First-principles data

Compound & Space group & Functional & Result \\
\hline
Sr2CuIn8 & P4/mmm & DFT-r2SCAN & formation energy from the elements -0.30 eV atom⁻¹ \\
C14H12CaN2O10 & P-1 & r²SCAN+rVV10 & average Bader volume of Ca 11.5 Å3; average Bader volume of C 10.0 Å3; average Bader volume of O 16.8 Å3; average Bader volume of N 7.2 Å3; average Bader volume of H 5.0 Å3 \\
Ba4LaSn3O12 & Im-3m & DFT-r2SCAN & mean net atomic charge of Ba from Bader analysis 1.60 e; mean net atomic charge of La from Bader analysis 2.09 e; mean net atomic charge of Sn from Bader analysis 2.54 e; mean net atomic charge of O from Bader analysis -1.34 e \\
Mn4GaSe8 & F-43m & DFT-r2SCAN & shortest Ga–Se bond length 2.43 Å; shortest Mn–Se bond length 2.50 Å \\
Rb2CdSnSe4 & I-42m & r²SCAN+SOC & spin splitting of the valence band 0.00 meV; conduction-band spin splitting 0.00 meV \\
Ca2AgSn2 & C2/m & DFT-r2SCAN & mean imaginary part of the interband dielectric function from 800 to 2500 nm 11 \\
YMg4Pd15 & P4/mmm & DFT-r2SCAN & formation energy from the elements -0.54 eV atom⁻¹ \\
KTl2NpBr6 & P21/c & r²SCAN+rVV10 & formation energy from the elements -1.54 eV atom⁻¹ \\